Computed values

Al2SbBi (#115) by DFT (PBEsol) → calculated band gap 0.53 eV
rock-salt VC by HISS → calculated band gap 0.00 eV [lab value: band gap = 0 eV (NaCl type, a metal, no gap)]
CoPd3 (#123), (001) biaxial strain, ε = +1% by PBEsol+SOC → calculated band gap 0.00 eV
RbHS (P21/m), +0.75% biaxial strain in the (010) plane by hybrid DFT (HSE06) → calculated band gap 4.22 eV
ordered Sc0.5In0.5N (#141), under biaxial strain of +1.5% in the (001) plane, other dimensions fixed by hybrid DFT (HSE06) → calculated band gap 2.38 eV
Ti4NiCu3 (P4mm) by rMS-RPBEl → calculated band gap 0.00 eV
KGaGe (#194) by WC → calculated band gap 0.15 eV
zinc-blende BP (F-43m), -2.4% uniaxial strain along [001], other dimensions held by GFN1-xTB (tight binding) → calculated band gap 1.78 eV [lab value: unstrained BP (adamantine, F-43m): band gap = 2.0 eV (300 K)]